Simulation summary

At the r²SCAN level, magnesium at the Σ3 (111) coherent twin boundary with a [1-10] tilt axis in fcc copper (substituted for Cu, areal solute concentration 1.51 atoms/nm²) (remark: the solute's site lies off the boundary plane) shows a shortest Mg-Cu distance of 2.58 Å, a Bader charge of the Mg solute of 1.59 e and an expansion normal to the boundary, relative to the clean one of 0.04 Å.